DFT results

formula & symmetry & case & functional & remark & result \\
\hline
CuPt-ordered AlGaAs$_{2}$ & R3m, #160 & Mg dopant on an Al site, 1 in 7 & PBE+D3(BJ) & doubtful: it includes the strain energy of another functional's geometry & energy of substitution 0.8 eV \\
Li2GaAlO4 & C2221 & Si substituting for Ga, 1 in 4 & DFT-PBE & - & theoretical largest E$_{g}$ near the Fermi energy 3.747 eV; theoretical energy of the lowest unoccupied state relative to the highest occupied state 0.000 eV \\
TiZrHf$_{2}$O$_{8}$ & C222, #21 & - & DFT (r2SCAN) & - & average volume per atom 13 Å³/atom \\
In$_{2}$Sc$_{3}$N$_{5}$ & C2/m, #12 & - & DFT-PBEsol & - & cell parameter a 10.63 angstrom; length of lattice vector b 3.216 angstrom; c lattice constant 7.820 angstrom \\
GaInSe$_{2}$ & P3m1, #156 & Fe dopant on a Ga site (site 1 of 2), 1 in 8 & r2SCAN+D3(BJ) & doubtful: the moment doesn't fit the electron count, so bands are partly filled on this k-mesh & theoretical energy of the lowest unoccupied state relative to the highest occupied state 0.000 eV \\
NiPtFe & P3m1, #156 & - & EAM (force field) & without LO-TO splitting & highest-frequency Γ mode without LO–TO splitting 275 cm⁻¹ \\
kesterite-type ZnAg$_{2}$GeS$_{4}$ & - & Ga dopant on a Ge site, 1 in 4 & DFT-PBEsol & - & cell parameter a 5.637 angstrom; c lattice constant 10.49 angstrom; doped-site bond distance d$_{avg}$, averaged over the 4 nearest neighbours 2.272 angstrom; relative change in mean atomic volume -0.097 % \\
CoNi2Si6 & P-3m1 & - & DFT (LDA) & doubtful: it includes the strain energy of another functional's geometry & enthalpy of formation -0.4 eV per atom \\